Calculated properties

surface reaction Rh(CH₂CHCH₂)₃_ads → Rh(CH₂CHCH₂)₂(CH₂CHCH)_ads + H_ads on single-crystal Rh(111)
functional: optB88-vdW//rev-vdW-DF2
remark: the same calculation in rev-vdW-DF2 missed its lab check; it probably has a faster way to split
energy barrier for the surface reaction from the adsorbed initial state: 0.73 eV
transition-state energy relative to the gas-phase reactant: -0.60 eV

dissociation of adsorbed H₂ into 2 adsorbed H atoms on Ru(0001)
functional: rev-vdW-DF2
remark: this method missed its lab check; it probably has a faster way to split
energy barrier for the surface reaction from the adsorbed initial state: 0.04 eV
transition-state energy relative to the gas-phase reactant: -0.49 eV

the reaction MoOCl4* → MoOCl3* + Cl* on Si-terminated tetragonal MoSi2(112) precovered with 16.9 Si per nm², 1.24 nm² cell
functional: optB88-vdW//rev-vdW-DF2
remark: the same calculation in rev-vdW-DF2 missed its lab check on clean surfaces' barriers; the surface itself rearranges; the layer rearranges into a lower form than its reference; the layer has a lower arrangement that the search missed; the saddle has no imaginary mode on a rigid slab; counts from the reactant's rearranged layer; the saddle is mainly another motion than the bond's breaking
energy barrier for the surface reaction from the adsorbed initial state: 0.22 eV

dissociation of Mo(CO)₆* into Mo(CO)₅* and CO* on the Mo(110) surface precovered with CO at 9.1 nm⁻², surface cell area 1.75 nm²
functional: optB88-vdW//rev-vdW-DF2
remark: the same calculation in rev-vdW-DF2 missed its lab check on clean surfaces' barriers
energy barrier for the surface reaction from the adsorbed initial state: 0.58 eV
transition-state energy relative to the gas-phase reactant: -1.82 eV
transition-state energy relative to that on the clean surface, both referenced to the gas phase: 2.55 eV

dissociative splitting of Si₂(ads) to 2 Si(ads) over Al-terminated Al₃Ta (110)
functional: RPBE//rev-vdW-DF2
energy barrier for the surface reaction from the adsorbed initial state: 0.74 eV

surface reaction BHCl₂_ads → BHCl_ads + Cl_ads on single-crystal Ir(111)
functional: RPBE//rev-vdW-DF2
energy barrier for the surface reaction from the adsorbed initial state: 0.19 eV
transition-state energy relative to the gas-phase reactant: 0.03 eV

CH₂NCH(a) → CHNCH(a) + H(a) on IrAl(110)-Al/Ir
functional: r2SCAN+rVV10//rev-vdW-DF2
remark: the same calculation in rev-vdW-DF2 missed its lab check
energy barrier for the surface reaction from the adsorbed initial state: 0.38 eV

surface reaction CHNH₂_ads → CHNH_ads + H_ads on single-crystal Cu(111)
functional: RPBE//rev-vdW-DF2
energy barrier for the surface reaction from the adsorbed initial state: 1.15 eV

surface reaction CH₂NH₂(a) → CH₂(a) + NH₂(a) on ZrSi₂(021) terminated by Si (cell with c < a < b)
functional: rev-vdW-DF2
remark: this method missed its lab check
energy barrier for the surface reaction from the adsorbed initial state: 1.60 eV